Simulation summary

Formula	Space group	Method	Calculated E_gap [eV]
Tl2Te	P6_3/mmc, No. 194	HSE06+D3	0.00